Computed values

r²SCAN run on amorphous oxide of In and Ga in the atomic ratio 1:5, O atom (bonded to 1 In and 2 Ga; 3.69 Å from the defect) at interstitial H (charge -1; as a hydroxyl; nearest metals Ga at 2.3 Å, Ga at 2.8 Å, Ga at 2.8 Å, Ga at 2.8 Å and Ga at 3.2 Å) (remark: such values missed their lab check; a learned potential made the glass; the structure isn't a minimum in HSE06; metals trap two of the electrons, and in HSE06 such forms are almost never as stable as charge +1) finished: ¹⁷O quadrupole coupling constant (C_Q) = 4.78 MHz, η_Q = 0.36
rev-vdW-DF2 run on decomposition of Zr(C₂H₄)I₃* to ZrI₃* + C₂H₄* on D0₂₃-structured (I4/mmm) ZrAl₃(110) with Al termination (remark: this method puts whole depositions too far uphill) finished: ΔE_r (each adsorbed species calculated separately) = 0.36 eV
r²SCAN-D4//ωB97X-D3(BJ) run on product complex of the gas-phase protolysis Rh(CH2CHCHCH2)Cp + HCl → Rh(CH2CHCHCH2)Cl + CpH, singlet (remark: not checked against measurements) finished: 298 K enthalpy referenced to the isolated reactants = -23.2 kJ mol⁻¹
PBEsol ΔSCF on r²SCAN+rVV10 geometries run on hydroxylated m-HfO₂(1̄11) surface with terminal OH, bridging OH and H₂O coverages of 2.3, 2.3 and 2.3 nm⁻², surface Hf atom (bonded to 6 O, and to O of the adsorbate; 2.0 Å below the adsorbate-free surface's top heavy atom) beside intact adsorbed iPrOH, coverage 0.76 per nm² (remark: its lab check passed, but had no case like this; its calibration, in a metal, may not carry over; less sure for a transition metal in a compound) finished: Hf 4f7/2 binding energy (referenced to the vacuum level of the adsorbate-free surface, calibrated to one measured line) = 20.77 eV
rev-vdW-DF2 run on reaction Ti(N(CH3)2)2Cl2* → Ti(N(CH3)2)2Cl* + Cl* on Si-terminated C54-TiSi2(111) precovered with 5.1 I per nm², 1.36 nm² cell (remark: this method missed its lab check on clean surfaces' barriers; the barrier may be too high, as the path starts above the reactants' lowest state; the layer rearranges into a higher form than its reference, and a lower one may exist; it binds differently on the clean surface) finished: E_TS(covered) − E_TS(clean), both relative to the gas phase = 0.64 eV
r²SCAN+rVV10 run on anatase-type TiO₂ with Ti-site co-doping by 1 Ga and 1 V per 16 formula units, lowest arrangement found, stress-free (remark: this method missed its lab check; these methods wrongly put other TiO2 phases below rutile) finished: energy relative to rutile = 20.1 meV per formula unit
RPBE//r²SCAN+rVV10 run on GaN(0001) with 75 % F coverage relative to top-layer Ga, ligand transfer F* + Si(CH3)4 → CH3* + SiF(CH3)3, which hands CH3 to a top Ga atom (originally bonded to 3 N and 3 F), 1.40 nm² cell (remark: r2SCAN+rVV10 missed its lab check on barriers; a higher saddle may lie on the way; a more strongly bound state lies off this path; other bonds change too; the polar slab has an unscreened field) finished: max_(i<j) (E_j − E_i) along the reaction path, including desorption = 0.85 eV
r²SCAN-D4/SMD//B3LYP-D4 run on reaction of the SiGe model cluster GeH(OH)₂-SiH₃ with OH⁻ and N(CH₃)₄⁺ in water that breaks the Ge–Si bond, 3 further explicit waters, etchant at 1 mol/L, its parts already together, associative path (remark: this method missed its lab check) finished: complexation free energy at 25 °C (reactant complex minus separated reactants) = -3.9 kJ mol⁻¹, free energy of activation from the separated reactants to the first transition state at 25 °C (Ge–O bond formation with 2 hydrogen transfers) = 22.6 kJ mol⁻¹, Gibbs free energy at 25 °C of adduct intermediate Int1 referenced to the infinitely separated reactants = 8.3 kJ mol⁻¹, free energy of the second transition state (Ge–Si bond breaking) relative to the isolated reactants at 25 °C = 74.3 kJ mol⁻¹, second-intermediate free energy referenced to the free reactants (bond broken, entering group bonded to the centre, 25 °C) = 66.3 kJ mol⁻¹, relative Gibbs energy of the third transition state (hydrogen transfer, 25 °C, separated reactants = 0) = 59.1 kJ mol⁻¹
r²SCAN+rVV10 run on H-passivated Ge(100)-(2×1), each dimer atom bonded to one H, reaction Ge-H* + AlCl3 → Ge-Cl* + AlHCl2 (ligand's swap with surface hydrogen), 1.28 nm² cell finished: d(Ge–Cl) at the TS (bond formed) = 2.70 Å, d(Al–H) at the TS (bond formed) = 1.64 Å, transition-state interatomic distance of the Ge–H bond broken in the reaction = 1.99 Å, transition-state interatomic distance of the Al–Cl bond broken in the reaction = 2.19 Å, ν_i(TS), lower bound = 143 cm⁻¹
RPBE//rev-vdW-DF2 run on the reaction cyclo[C(CHO)CHCHCHCH]* → cyclo[C(CO)CHCHCHCH]* + H* on Rh(100) (remark: not checked against measurements) finished: ΔE_r (each adsorbed species calculated separately) = -0.10 eV
G0W0@ωB97X-D3(BJ)//ωB97X-D3(BJ) run on gaseous H2NCH2CH2NH2, name: ethylenediamine (remark: not checked against measurements) finished: binding energy of the occupied level numbered 10 from the HOMO, degenerate sets counted once = 23.1 eV, binding energy of the occupied level numbered 11 from the HOMO, degenerate sets counted once = 27.2 eV, binding energy of the occupied level numbered 12 from the HOMO, degenerate sets counted once = 28.2 eV
r²SCAN+rVV10 run on unsupported (110) nanosheet comprising 8 cationic layers of m-Hf₀.₅Zr₀.₅O₂ (P21/c), Hf and Zr in alternate planes, with 3 × (O added as a peroxide) on each face per 38 Å² cell (remark: not checked against measurements) finished: effective coordination number in cation layer 1, counted from the surface with the higher vacuum level = 6.6, effective coordination number in cation layer 2, counted from the surface with the higher vacuum level = 7.1, effective coordination number in cation layer 3, counted from the surface with the higher vacuum level = 6.6, effective coordination number in cation layer 4, counted from the surface with the higher vacuum level = 6.7, effective coordination number in cation layer 5, counted from the surface with the higher vacuum level = 6.7, effective coordination number in cation layer 6, counted from the surface with the higher vacuum level = 6.7